formula & symmetry & functional & net spin moment [Bohr magnetons per atom] \\
\hline
Ba4SrV5O15 & P1 & PBE+U & 0.12 \\